DFT results

1. Ca2MgI6 [P-31m, no. 162]: r2SCAN shifted to the HSE06 gap + SOC refractive index at long wavelengths 1.98, electronic permittivity 3.91, refractive index at 589 nm 2.04, birefringence at long wavelengths 0.030, birefringence at 589 nm 0.036, Abbe number 22
2. La2YScSb4 [P2/m, no. 10]: r2SCAN+rVV10 states at the Fermi level per eV per atom of its element (La 5d) 0.13, states at the Fermi level per eV per atom of its element (La 4f) 0.030, states at the Fermi level per eV per atom of its element (Y 4d) 0.10, states at the Fermi level per eV per atom of its element (Sc 3d) 0.11, states at the Fermi level per eV per atom of its element (Sb 5s) 0.00, states at the Fermi level per eV per atom of its element (Sb 5p) 0.085
3. Ba2MgGa [R3m, no. 160]: r2SCAN+rVV10 mean Bader basin volume (Ba) 48.2 Å³, mean Bader basin volume (Mg) 18.9 Å³, mean Bader basin volume (Ga) 55.7 Å³
4. Y5Pd2Bi [I4/mcm, no. 140]: DFT (r2SCAN) permittivity at 633 nm (ε1) -3.6, permittivity at 633 nm (ε2) 13
5. high carnegieite (NaAlSiO4): DFT (r2SCAN) mean Bader charge (Na) 0.90 e, mean Bader charge (Al) 2.59 e, mean Bader charge (Si) 3.34 e, mean Bader charge (O) -1.71 e
6. LiNd6O4(BO3)3F2 [C2/c, no. 15]: DFT (r2SCAN) electrons per atom (filled shells, F 2p) 5.6, band centre from the valence band top (filled shells, F 2p) -3.93 eV
7. Ca3Pd4 [R-3, no. 148]: DFT (r2SCAN) reflectance (450 nm) 37 %, reflectance (550 nm) 43 %, reflectance (633 nm) 53 %, reflectance (650 nm) 56 %
8. Rb2CaH2F2 [I4/mmm, no. 139]: DFT (r2SCAN) energy above hull 34 meV/atom, cohesive energy 3.36 eV/atom, density 3.03 g/cm³
9. BaAgP [P6_3/mmc, no. 194]: r2SCAN+rVV10 hole mass (in the ab plane) 0.16 m_e, hole mass (along c) 0.95 m_e
10. YPdGa4 [Cmcm, no. 63]: DFT (r2SCAN) mean Bader charge (Y) 1.64 e, mean Bader charge (Pd) -1.11 e, mean Bader charge (Ga) -0.13 e
11. Sr3Cu2Cd2P4 [P-3m1, no. 164]: hybrid DFT (HSE06) theoretical least direct gap 1.25 eV, theoretical band gap with spin-orbit coupling 0.94 eV
12. Ra3Ti3O8 [P-1]: hybrid DFT (HSE06) sizes of the largest moments within atomic spheres (Ti) 0.68 μB